| compound | symmetry | system | theory | remark | result |
|---|---|---|---|---|---|
| pair of neutral Ne and Sr atoms in vacuum | - | head-on approach along the lowest potential curve found, at the stated c.m. energy | scalar-relativistic CCSD(T) | not checked against measurements | distance of closest approach (at 1000 eV) 0.4613 Å; distance of closest approach (at 3000 eV) 0.301 Å |
| Zr5Sb3Se | P63/mcm | r2SCAN structure | HSE06 + Boltzmann transport with a constant mean free path | not checked against measurements | transverse orbital magnetoresistance Δρ/ρ (averaged over three axes, with field times mean free path at 100 T nm) 5.1 %; transverse orbital magnetoresistance Δρ/ρ (averaged over three axes, with field times mean free path at 1000 T nm) 94 %; longitudinal orbital magnetoresistance Δρ/ρ (averaged over three axes, with field times mean free path at 100 T nm) 2.9 %; longitudinal orbital magnetoresistance Δρ/ρ (averaged over three axes, with field times mean free path at 1000 T nm) 38 % |
| HfO<sub>2</sub>:Al (Pca2₁, 12.5% cation-site substitution, 3.12% of O sites vacant for charge balance) | - | film orientation (001), +2% biaxial strain, Hf<sub>28</sub>Al<sub>4</sub>O<sub>62</sub> simulation cell, one quasi-random structure | r2SCAN+rVV10 | a more distorted form of the stress-free polar phase is lower | mean Bader charge of Al 2.58 e; mean Bader charge of Hf 2.73 e; mean Bader charge of O -1.40 e |
| wet chemical oxidation of the Si-Si bond of Si(OH)<sub>3</sub>-SiH<sub>3</sub> (Si cluster model) with aqueous H<sub>2</sub>O<sub>2</sub> | - | 4 additional explicit water molecules, 1 M etchant, stepwise oxidation | PBE0-D3(BJ)/SMD//B3LYP-D4 | this method missed its lab check | Gibbs energy barrier at 25 °C (largest rise from the reactants or any minimum reached first) 80.1 kJ/mol; log10 of the Eyring rate per bond in s⁻¹ (25 °C, 1 mol/L of etchant) -1.2 |
| dissociative ionization of gaseous NiF(OH) by electron impact to give NiF + OH⁺ + 2 e⁻ | - | - | r2SCAN-D4//ωB97X-D3(BJ) | not checked against measurements; an electronic state is unsure | thermochemical threshold energy at 0 K 17.35 eV |
| Pt2Si | I4/mmm | (103) surface, outer planes as cut: Si/Pt/Pt/Si at depths of 0.0/0.4/1.3/1.8 Å, axes: 4.0 × 4.0 × 6.0 Å | optB88-vdW//rev-vdW-DF2 | not checked against measurements | surface energy (at mid-range chemical potentials) 1.72 J/m2 |
| InP | F-43m, cubic | interstitial H at the core of the 90° Shockley partial dislocation with P core atoms, Burgers vector 1/6⟨112⟩, line along ⟨110⟩, glide plane (111), core structure: glide set, with the double-period reconstruction, one defect per 16.7 Å of line | HSE06 on r2SCAN geometries | not checked against measurements | most stable charge state (at the core, Fermi level at mid-gap) -1 e; most stable charge state (in the bulk, Fermi level at mid-gap) 1 e; transition level above the bulk valence band (+1/-1, in the bulk) 1.33 eV |
| the gas-phase dissociative ionization e⁻ + GeHMeCl → GeMeCl⁺ + H + 2 e⁻ | - | - | B2GP-PLYP-D3(BJ)//ωB97X-D3(BJ) | not checked against measurements | thermochemical threshold energy at 0 K 10.53 eV |
| C | Fd-3m, cubic | (N<sub>C</sub>–Mg<sub>C</sub>) defect complex, charge +1, C3v symmetry, atom: the defect's N, with 3 C and 1 Mg as neighbours | RPBE at r2SCAN's lattice | - | single-atom (Einstein) wavenumber (stiffest axis, with all other atoms held) 948 cm-1 |
| pristine Mo(110) | - | ordered monolayer of the thiol C10H5F17S (R-SH → RS* + ½ H2, R = 1H,1H,2H,2H-perfluorodecyl), packing density 2.86 molecules/nm², 1 per supercell | optB88-vdW on rev-vdW-DF2 geometries | not checked against measurements; noisy by about 0.05 eV | work function of the uncoated surface 4.84 eV |
| (101)-oriented α-cristobalite SiO<sub>2</sub> with a single-silanol surface concentration of 4.9 × 10¹⁴ cm⁻² | - | C atom (in C3H9O3Si; bonded to 3 H and O; one of 3 alike) of the adsorbed product of the step O-H* + SiPh(OMe)3 → O-Si(OMe)3* + C6H6, surface coverage 0.61 nm⁻² | HSE06 ΔSCF on r2SCAN+rVV10 geometries | its lab check passed, but had no case like this; the product may have lower forms | core-level C 1s binding energy (from the vacuum level of the adsorbate-free surface, calibrated to one measured line) 292.45 eV |
| hydrogenated amorphous silicon carbonitride (SiCN:H) with 21% H (modelled as Si46N32C26H28) | - | one NH3 molecule, at one cell's bottleneck, in a ring of 9 Si, 4 C and 5 N atoms, centred 1.39 Å from the nearest atom of the undisturbed glass, closest contact H to H 1.69 Å | r2SCAN+rVV10 | the glass is a bond-switching model; for the intact gas, which may also react with the glass | length of the hop over the barrier 5.2 Å; largest net move of an atom of the glass in the hop over the barrier 0.8 Å; barrier of that single hop from its shallower side (at coarser settings) 1.56 eV; barrier of that single hop from its deeper side (at coarser settings) 2.31 eV |
| the gas-phase reaction [GaCl2(SH)]2 → 2 GaCl2(SH) | - | - | a collision-limit estimate on CCSD(T)//PBE0-D3(BJ) | not checked against measurements | log10 of an upper bound on the high-pressure rate constant in s⁻¹ (200 °C) 6.7; log10 of an upper bound on the high-pressure rate constant in s⁻¹ (300 °C) 9.1; log10 of an upper bound on the high-pressure rate constant in s⁻¹ (400 °C) 10.7 |
| gaseous Si(NCO)2⁻ | - | doublet, anion of: bis(isocyanato)silicon | ωB97X-D3(BJ) | - | zero-point energy 0.719 eV; lowest harmonic wavenumber 31 cm-1; highest harmonic wavenumber 2357 cm-1 |
| an O vacancy holding one H in amorphous InGaZnO4 of low density (5.24 g/cm³) | - | charge 0, with H bonded to Zn at 1.72 Å, In at 1.91 Å, and 2.70 Å from the nearest O | r2SCAN | a learned potential made the glass | Bader charge of H -0.38 e |
| SiO2 on relaxed Si0.25Ge0.75(001) | - | Si atom (bonded to 2 O at 1.62 to 1.65 Å and 2 Ge at 2.32 to 2.37 Å; 0.9 Å into the Si0.25Ge0.75 from the interface) in a stack | r2SCAN ΔSCF on HSE06 geometries | atoms' shifts narrowly missed their lab check; one small model of the interface; the alloy is an ordered stand-in; the frozen core made Si's shifts 12% too large in test molecules | core-level Si 2p binding-energy shift (relative to the mean line inside the Si0.25Ge0.75) 1.51 eV |